First-principles data

Hf2WSi2 (P4/mbm); PBEsol; electronic DOS in a window of about ±0.4 eV centered on the Fermi energy 0.337 states/eV per atom; G_VRH 127.0 GPa; isotropic Young's modulus in the Voigt–Reuss–Hill (VRH) scheme 312.2 GPa; elastic tensor component C11 366.3 GPa; elastic tensor component C12 129.0 GPa; elastic tensor component C13 120.2 GPa
SrAgAl6 (P4/mmm), zinc at the silver position, 1 in 4; r2SCAN; electronic DOS in a window of about ±0.4 eV centered on the Fermi energy 0.250 states/eV per atom